Computed values

InGaZnO$_{4}$ in the amorphous state, Ga atom (bonded to 4 O; 3.24 Å from the defect) at interstitial H (charge +1; as a hydroxyl; nearest metals In at 2.3 Å, Ga at 2.4 Å, In at 2.5 Å, Ga at 2.6 Å and Ga at 2.9 Å) | r2SCAN meta-GGA (remark: not checked against measurements; a learned potential made the glass; without the cell's charged background, about 0.2 eV higher per unit of positive charge; with the core hole its sign may differ) | Ga 1s XPS binding energy shift (initial-state approximation) referenced to the mean of all Ga sites in the defect-free film -0.02 eV | ΔE$_{B}$(Ga 1s, initial state) with respect to the same site in the defect-free cell 0.15 eV